* clean W(110) surface, C atom (in C8H23HfN4; bonded to 2 H and N, and to 3 W of the surface) of reacted Hf(NMe2)4 (split into C8H23HfN4 (on W) and H (on W)), surface concentration Γ = 0.88 nm⁻²: RPBE ΔSCF on r2SCAN+rVV10 geometries (remark: its lab check passed, but had no case like this; other products may be lower) C 1s binding energy (referenced to the Fermi level, calibrated to one measured line) 285.47 eV
* Ga2O3 with an amorphous structure, Ga atom (with a share of the trapped electrons; neighbours O at 1.99, 2.02, 2.13 and 2.26 Å; nearest metal Ga at 2.45 Å; 1.45 Å from the defect) at an O vacancy (charge 0; the missing O was bonded to 3 Ga; nearest metals Ga at 1.4 Å, Ga at 1.5 Å, Ga at 2.3 Å, Ga at 3.2 Å and Ga at 3.6 Å): LAK ΔSCF on r2SCAN geometries (remark: not checked against measurements; a learned potential made the glass) ΔBE(Ga 2p) relative to the Ga mean in the defect-free film -0.57 eV
* HCHO on Mo(321): rev-vdW-DF2 zero-point energy change on adsorption (ΔZPE) 0.04 eV, net adsorbate charge (Bader partitioning of the electron density) -0.99 e, work-function difference between the surface with and without the adsorbate, one adsorbate per 1.11 nm² -0.05 eV, ω_max of the adsorbate (harmonic) 2944 1/cm
* the gas-phase ion-pair formation e⁻ + Ta(NtBu)F → TaF⁻ + NtBu⁺ (rearranged) + e⁻: r2SCAN-D4//ωB97X-D3(BJ) (remark: not checked against measurements) thermochemical threshold at 0 K 11.20 eV
* low-density non-crystalline InGaZnO4 (mass density 5.53 g/cm³), Zn atom (bonded to 4 O; 3.42 Å from the defect) at an O vacancy holding one H (charge -1; as H on metal; the missing O was bonded to 1 In and 2 Ga; nearest metals Ga at 1.6 Å, In at 2.1 Å, Ga at 2.5 Å, Zn at 3.4 Å and In at 3.5 Å): r²SCAN (remark: such values missed their lab check; a learned potential made the glass; metals trap two of the electrons, and in HSE06 such forms are almost never as stable as charge +1; includes a lasting rearrangement of the glass) ⁶⁷Zn quadrupole coupling C_Q (eQV_zz/h) 14.5 MHz, asymmetry parameter η of the electric field gradient tensor 0.34
* chlorine-terminated Si(001)-2×1 surface with SB steps in the rebonded configuration, reaction Ge2H6(g) + Cl* → GeH3* + GeH3Cl(g) (exchange with a surface group; the two bonds swap partners) at a surface Si atom that is rebonded to a step, 4.73 nm² simulation cell: r2SCAN+rVV10 (remark: not checked against measurements; other bonds change too; the product isn't quite the equation's) ΔE‡_rev (adsorbed products) 0.72 eV
* clean Ru(0001) surface, C atom (bonded to 3 H and Pt) of intact adsorbed Pt(MeCp)Me3, surface concentration Γ = 0.99 nm⁻²: r2SCAN on r2SCAN+rVV10 geometries (remark: partly dissociated, with a bond stretched by over 18%; at best metastable, as a reacted form is lower; a charge-transfer final state, so the main line may lie higher) final-state partial charge on C from Bader analysis, including the charge of the core hole -1.05 e, change in adsorbate Bader electron population from the ground state to the core-hole state (overestimates electron transfer) 0.88
* the reaction SiCl* + H* → HCl* + Si* on Ni/Si-terminated NiSi(111): harmonic transition-state theory on RPBE//rev-vdW-DF2 log10 of the forward rate coefficient in s⁻¹ per surface site at 200 °C, for unit coverages of the reactants -4.9, log10 of the forward rate coefficient in s⁻¹ per surface site at 300 °C, for unit coverages of the reactants -1.8, log10 of the forward rate coefficient in s⁻¹ per surface site at 400 °C, for unit coverages of the reactants 0.4, log10(k_rev/s⁻¹) at 300 °C, per site at unit coverages 10.0